Simulation summary

TaTi2 intermetallic (space group Fd-3m)
functional: r²SCAN
average DOS within approximately ±0.2 eV of the Fermi level: 1.251 states/eV per atom
spin polarization near the Fermi level: -9.03 %
largest atomic spin magnetic moment: 0.763 μ_B

In5P4As (space group R-3m)
functional: r²SCAN
remark: doubtful
average DOS within approximately ±0.2 eV of the Fermi level: 0.443 states/eV per atom